Q: What does DFT-LDA give for the Ba-Sr-Ga compound Ba₂SrGa₃ in P1̄ (remark: doubtful: it includes the strain energy of another functional's geometry)?
A: The E_mix (ref. BaGa and SrGa, both R3̄m) is 1.005 meV per atom.